Computed values

According to r2SCAN+rVV10, the reaction O-Al(NMe2)2* + H2O → O-Al(NMe2)(OH)* + HNMe2 (co-reactant's ligand exchange; following O-H* + Al(NMe2)3 → O-Al(NMe2)2* + HNMe2; the grafted Al is bonded to one O and one OH of the surface) on low-cristobalite SiO$_{2}$(101) carrying 4.9 single (Q³) SiOH groups per 100 Å² (A$_{cell}$ = 1.63 nm²) (remark: not checked against measurements; includes a rearrangement after desorption; other bonds change too) has a desorption energy of the gaseous product of -0.46 eV.